DFT (r2SCAN) run on trigonal CrTl₂NaCl₆(101̄0) surface (#164), thickness t = 6.0 Å finished: surface energy per unit area = 0.10 J m⁻²